Calculated properties

PET-OMat-S (machine-learned potential) gives TaAlCo4 (F-43m) (on the lattice of TaNiCo4) a lowest optical phonon at the zone centre (negative if imaginary) of 26.80 cm⁻¹.

DFT-PBEsol predicts that AlW6Ge (Pm-3) (remark: without LO-TO splitting) has a top optical phonon of 349 cm-1.